sodium bismuth sulfide (NaBiS2) in R-3m, (11-20) surface, slab thickness = 4.1 Å by PBE+D3(BJ) (remark: doubtful: it includes the strain energy of another functional's geometry) => specific surface energy 0.6 J m-2
indium nitride (InN) in F-43m, Mg-on-In substitution, site fraction 1/16 by DFT (PBE) => substitution energy -0.2 eV
Ni6AuCu2Sn3 intermetallic in P-3m1, (10-10) surface, slab thickness = 7.3 Å by DFT (PBE) (remark: doubtful: it includes the strain energy of another functional's geometry) => specific surface energy 1.2 J m-2
orthorhombic nickel monosilicide in Pnma, (001) surface, slab thickness = 13.8 Å by DFT (PBEsol) => average DOS within approximately ±0.2 eV of the Fermi level 0.385 states/eV per atom